r²SCAN run on Ba₃As₂Bi (P-62m, no. 189) finished: GH = 15.19 GPa, polycrystalline Young's modulus (Hill) = 39.43 GPa, stiffness matrix element C11 = 53.61 GPa, stiffness matrix element C12 = 28.03 GPa, stiffness matrix element C13 = 19.20 GPa, stiffness matrix element C33 = 53.29 GPa
EAM (force field) run on Fe2PtPdNi2 (P4/mmm) (remark: doubtful: it relaxed to a cell whose proportions differ from the given one's by over 8%) finished: GH = 41.68 GPa, polycrystalline Young's modulus (Hill) = 115.6 GPa, stiffness matrix element C11 = 229.4 GPa, stiffness matrix element C12 = 139.4 GPa, stiffness matrix element C13 = 167.8 GPa, stiffness matrix element C33 = 165.4 GPa
Stillinger-Weber (force field) run on Hg₃S₂Se (Cmc2₁, no. 36) finished: GH = 22.27 GPa, polycrystalline Young's modulus (Hill) = 59.71 GPa, Hill-averaged Poisson ratio = 0.340, vL (polycrystal) = 3.412 km s⁻¹, S-wave velocity of the polycrystalline material = 1.679 km s⁻¹, Debye temperature ΘD from the average sound velocity = 189.2 K
PET-OMat-S (machine-learned potential) run on ordered Ca₂Au₃InAl₀.₅Ga₃.₅ (I-42m, no. 121) finished: GH = 16.93 GPa, polycrystalline Young's modulus (Hill) = 46.74 GPa, highest Γ-point phonon frequency of the simulation cell = 239.7 1/cm, mixing energy relative to Ca₂Au₃InGa₄ and Ca₂Au₃InAl₄ in the P-4m2 structure = -7.671 meV/atom, Hill-averaged Poisson ratio = 0.381, vL (polycrystal) = 3.295 km s⁻¹
SevenNet-l3i5 (machine-learned potential) run on Cd₂K₂SSe₂ (C2/m, no. 12) finished: GH = 8.19 GPa, polycrystalline Young's modulus (Hill) = 21.34 GPa, highest Γ-point phonon frequency of the simulation cell = 296.0 1/cm, Hill-averaged Poisson ratio = 0.303, vL (polycrystal) = 2.788 km s⁻¹, S-wave velocity of the polycrystalline material = 1.483 km s⁻¹
EAM (force field) run on AlPdTi (P6₃/mmc, no. 194) finished: GH = 25.81 GPa, polycrystalline Young's modulus (Hill) = 70.85 GPa, stiffness matrix element C11 = 142.4 GPa, stiffness matrix element C12 = 80.08 GPa, stiffness matrix element C13 = 51.51 GPa, stiffness matrix element C33 = 182.2 GPa
GGA-PBEsol run on ordered SrBa₀.₅Ca₁.₅NSb (Fmmm, no. 69) finished: GH = 42.72 GPa, polycrystalline Young's modulus (Hill) = 101.3 GPa, highest Γ-point phonon frequency of the simulation cell = 405.8 1/cm, mixing energy relative to SrCa₂NSb and SrBa₂NSb in the P4/mmm structure = 21.58 meV/atom, Hill-averaged Poisson ratio = 0.185, vL (polycrystal) = 4.908 km s⁻¹
PET-OMat-S (machine-learned potential) run on CrPd2Ag (P4/mmm) finished: GH = 56.11 GPa, polycrystalline Young's modulus (Hill) = 146.4 GPa, stiffness matrix element C11 = 179.8 GPa, stiffness matrix element C12 = 79.91 GPa, stiffness matrix element C13 = 111.3 GPa, stiffness matrix element C33 = 163.3 GPa
PET-OMAD-S (machine-learned potential) run on Au₃Pt₂Ba (P6/mmm, no. 191) finished: GH = 44.72 GPa, polycrystalline Young's modulus (Hill) = 119.3 GPa, stiffness matrix element C11 = 149.8 GPa, stiffness matrix element C12 = 85.27 GPa, stiffness matrix element C13 = 101.8 GPa, stiffness matrix element C33 = 236.9 GPa
SevenNet-l3i5 (machine-learned potential) run on Au₂Ni₃CoMn₂N (Fmm2, no. 42) (remark: doubtful: it relaxed to a cell whose proportions differ from the given one's by over 8%) finished: GH = 25.11 GPa, polycrystalline Young's modulus (Hill) = 70.73 GPa, highest Γ-point phonon frequency of the simulation cell = 635.0 1/cm, mixing energy relative to Mn₂Ni₄Au₂N and Mn₂Co₄Au₂N in the I4/mmm structure = -0.514 meV/atom, Hill-averaged Poisson ratio = 0.408, vL (polycrystal) = 3.827 km s⁻¹
PET-OMAD-S (machine-learned potential) run on ordered ZnSnP₀.₅Sb₁.₅ (C2, no. 5) finished: GH = 22.67 GPa, polycrystalline Young's modulus (Hill) = 59.07 GPa, Hill-averaged Poisson ratio = 0.303, vL (polycrystal) = 3.790 km s⁻¹, S-wave velocity of the polycrystalline material = 2.016 km s⁻¹, Debye temperature ΘD from the average sound velocity = 219.7 K
PET-OMat-S (machine-learned potential) run on SnAu₂BaSe₂S₂ (C2, no. 5) finished: GH = 7.27 GPa, polycrystalline Young's modulus (Hill) = 19.78 GPa, highest Γ-point phonon frequency of the simulation cell = 308.7 1/cm, mixing energy relative to BaAu₂SnS₄ and BaAu₂SnSe₄ in the I222 structure = 3.811 meV/atom, Hill-averaged Poisson ratio = 0.360, vL (polycrystal) = 2.322 km s⁻¹